Simulation summary

Crystal; Symmetry; System; Theory; Shortest Ar-Ru distance [Å]; Shortest Ar-Si distance [Å]; Distance of Ar from the nearest ideal Si site (a vacated one) [Å]
RuSi; Pm-3m; Ar trapped at a vacancy of Si, Ar next to 8 Ru and 6 Si; r2SCAN meta-GGA; 2.68; 2.95; 0.00